Simulation summary

DFT (r2SCAN) run on V2PdAu2 (space group C2/m) finished: net spin moment = 0.0 μB per atom
r²SCAN+U run on silver iron fluoride (AgFe4F14) (space group Pnnm) finished: net spin moment = 0.0 μB per atom
DFT (r2SCAN) run on Ba3P2F4 (space group C222) finished: net spin moment = 0.0 μB per atom
DFT (r2SCAN) run on Ti2Fe3P (space group P63/mmc) finished: net spin moment = 0.8 μB per atom
r²SCAN+rVV10 run on scandium arsenide (Sc4As3) (space group I4/mmm) (remark: the magnetic order is undecided) finished: net spin moment = 0.1 μB per atom
r²SCAN+rVV10 run on V2MoSe6 (space group P63/mmc) (remark: the magnetic order is undecided) finished: net spin moment = 0.2 μB per atom
HSEsol run on silver orthovanadate (space group Pna2_1) finished: net spin moment = 0.0 μB per atom
DFT-PBEsol run on hafnium nickel germanide (Hf2Ni9Ge) (space group P4/mmm) finished: net spin moment = 0.0 μB per atom
r²SCAN+U+rVV10 run on bismuth iron palladium oxide (Bi2FePdO6) (space group Pm) finished: net spin moment = 0.0 μB per atom
DFT (r2SCAN) run on Sn2ZnAu2Cu2Ni2Ba (space group Cmmm) finished: net spin moment = 0.0 μB per atom
r²SCAN+rVV10 run on phosphorus(V) oxide (space group Pmn2_1) finished: net spin moment = 0.0 μB per atom
DFT (r2SCAN) run on TaVO5 (space group P4/n) finished: net spin moment = 0.0 μB per atom
r²SCAN+rVV10 run on Ag5S3 (space group P1) finished: net spin moment = 0.0 μB per atom
DFT (r2SCAN) run on strontium rhodium oxide (Sr2RhO5) (space group Pnma) finished: net spin moment = 0.0 μB per atom
DFT (r2SCAN) run on strontium aluminum silicide (SrAl2Si2) (space group P-3m1) finished: net spin moment = 0.0 μB per atom
DFT (r2SCAN) run on tungsten manganese silicide (W3MnSi8) (space group P4/mmm) (remark: the magnetic order is undecided) finished: net spin moment = 0.1 μB per atom
r²SCAN+U+rVV10 run on copper nickel oxide (CuNi2O4) (space group P-1) finished: net spin moment = 0.0 μB per atom
r²SCAN+U run on barium monoferrite (space group Cc) finished: net spin moment = 0.0 μB per atom
DFT (r2SCAN) run on rhodium hafnium oxide (RhHfO4) (space group P2_1/m) finished: net spin moment = 0.0 μB per atom
DFT (r2SCAN) run on manganese aluminum vanadium sulfide (MnAl2VS5) (space group P2/m) finished: net spin moment = 0.0 μB per atom
r²SCAN+U run on titanium iridium fluoride (TiIrF5) (space group Amm2) (remark: the magnetic order is undecided) finished: net spin moment = 0.0 μB per atom
r²SCAN+rVV10 run on Zr2AlSb2 (space group P1) finished: net spin moment = 0.0 μB per atom
hybrid DFT (HSE06) run on silver tungsten oxide (Ag4WO5) (space group P42_12) finished: net spin moment = 0.0 μB per atom
DFT (r2SCAN) run on barium ditelluride (space group I4/mcm) finished: net spin moment = 0.0 μB per atom